Computed values

Formula	Symmetry	System	Theory	Remark	Result
gaseous RuO2(NH2O)(OH)	-	-	PW6B95-D3(BJ)//ωB97X-D3(BJ)	-	E(triplet) − E(singlet) 32.4 kJ mol⁻¹
O-site vacancy at the (100)-plane 180° domain wall in Pca2₁ orthorhombic ZrO2	-	defect of charge 0 at the 3-coordinated O site (0.25, 0.75, 0.25) in paraelectric parent coordinates, one per 51 Å² of wall, tetragonal pattern unreversed, polar layers unshifted, oxygen staying within its cation tetrahedron as the wall advances	HSE06 on r2SCAN+rVV10 geometries	not checked against measurements; depends on the cell's width	intrinsic domain-wall motion barrier (no defect) for the same wall area 0.210 eV
zinc-blende SiGe	F-43m	Au migration by the interstitial mechanism, an ordered alloy, path: the lowest for long-range travel, charge -1	DFT (r2SCAN)	a rival form or path lies close; not checked against measurements	lowest principal value of the elastic dipole difference, saddle point minus orientation-averaged ground state (positive = expansive) -10.9 eV; ΔP2 (ΔP1 ≤ ΔP2 ≤ ΔP3), principal values of the saddle-point elastic dipole minus the orientation-averaged ground-state dipole, positive = expansive 5.9 eV; maximum eigenvalue of the elastic dipole difference P_saddle − ⟨Pgs⟩, with ⟨ ⟩ the average over orientations (positive = expansive) 5.9 eV
isolated neutral F–Sr atom pair	-	lowest-energy spin-unrestricted solution found	scalar-relativistic r2SCAN	-	difference between the numbers of majority- and minority-spin electrons at 1.6 Å 1; difference between the numbers of majority- and minority-spin electrons at 1.8 Å 1
a bilayer of α-In2Se3 (fourfold side down) on α-In2Se3 (fourfold side up) sliding from AcBbA BcCaB to AcBbA CaAbC stacking	-	at +4% biaxial strain, sites lettered from the bottom, anions in capitals	r2SCAN+rVV10	this method missed its lab check	FK-model width of a shear domain boundary 2.93 nm
diamond (carbon)	-	point defect Al_i, in the lowest-lying minimum on its diffusion path	DFT (r2SCAN)	this method missed its lab check	lowest diagonal component of the elastic dipole tensor in its principal axes, for charge state +1 and a Fermi level at the valence band edge (positive if it swells the crystal) 22.3 eV; intermediate principal value of the elastic dipole tensor (positive = expansive) for charge state +1, Fermi level at the VBM 27.8 eV; largest principal value of the elastic dipole tensor in charge state +1 with the Fermi level at the VBM (positive for lattice expansion) 80.9 eV
NO adsorbate on Ir(111)	-	-	detailed balance with unit sticking on optB88-vdW//rev-vdW-DF2	the same calculation in rev-vdW-DF2 missed its lab check on binding energies	log10 of the desorption rate constant in s⁻¹ at 200 °C -5.4; log10 of the desorption rate constant in s⁻¹ at 300 °C -1.6; log10 of the desorption rate constant in s⁻¹ at 400 °C 1.1
OH-terminated amorphous HfO2 (6.7 OH nm⁻²)	-	reaction O-H* + Ru(tmm)(CO)3 → O-Ru(CO)3(tmm·H)* (Ru(tmm)(CO)3 = tricarbonyl(trimethylenemethane)ruthenium) at a full inhibitor layer of 3-hexyne (bound by hexyne + H* → C6H11*; 2.5 per nm²), less one molecule per cell,, supercell area of 1.19 nm²	r2SCAN+rVV10	not checked against measurements; from a constrained structure, not a true saddle; one patch of a glass that a learned potential made; the true top may be higher	transition-state energy relative to the separated reactants 0.61 eV; activation barrier from the adsorbed state 1.39 eV; ΔETS, inhibited minus uninhibited surface, each at its best site 0.31 eV
amorphous indium zinc oxide with an atomic In:Zn ratio of 1:1	-	In atom (neighbours O at 2.07, 2.11, 2.16, 2.16 and 2.25 Å; nearest metal Zn at 2.91 Å; 5.29 Å from the defect) at an O vacancy (charge +1; the missing O was bonded to 2 In and 3 Zn; nearest metals Zn at 1.9 Å, In at 2.2 Å, Zn at 2.4 Å, Zn at 2.6 Å and In at 2.6 Å)	LAK on r2SCAN geometries	not checked against measurements; a learned potential made the glass; it may ionize in a larger cell; the isotropic part lacks core polarization; this form is never the stable one in HSE06	isotropic hyperfine interaction with the indium-115 nucleus 85.0 MHz; ¹¹⁵In hyperfine coupling tensor principal component (smallest in magnitude) 81.0 MHz; A_mid(¹¹⁵In) (hyperfine principal value of intermediate magnitude) 82.0 MHz; ¹¹⁵In A-tensor principal value (largest by absolute value) 91.0 MHz
Si3H8* ⟶ SiH3SiHSiH3* + H* at the Si-terminated (011) facet of IrSi (lattice constants b < a < c)	-	-	harmonic transition-state theory on rev-vdW-DF2	this method missed its lab check on barriers; it probably has a faster way to split; no saddle was found on the path	log10 of the reaction probability per gas-surface collision at 300 °C 0.0
amorphous In-Ga-Zn oxide (In:Ga:Zn = 1:3:6)	-	O atom (bonded to 1 Ga and 2 Zn; 2.69 Å from the defect) at an O vacancy holding one H (charge +1; as H on metal; the missing O was bonded to 1 Ga and 2 Zn; nearest metals Ga at 1.8 Å, Zn at 1.9 Å, Zn at 2.3 Å, Zn at 2.6 Å and Ga at 3.3 Å)	DFT (r2SCAN)	not checked against measurements; a learned potential made the glass; without the cell's charged background, about 0.2 eV higher per unit of positive charge; with the core hole its sign may differ	initial-state contribution to the O 1s binding energy shift from the average over O atoms in the defect-free film -0.53 eV; O 1s binding energy shift in the initial-state approximation, relative to the same atom without the defect 0.34 eV
one Na atom on a free-standing trigonal-prismatic (1H) WS2 monolayer missing one S atom from its upper face	-	-	HSE06+rVV10 on r2SCAN+rVV10 geometries	the same calculation in r2SCAN+rVV10 missed its lab check	binding strength at the deepest site, measured from the isolated atom (positive if bound) 2.21 eV; transition-state energy relative to the isolated atom, for passage through the sheet 6.42 eV; energy of the most strongly bound site measured from the adatom state on the pristine sheet -1.25 eV; transition-state energy of through-layer migration, adatom on the pristine layer as reference 7.38 eV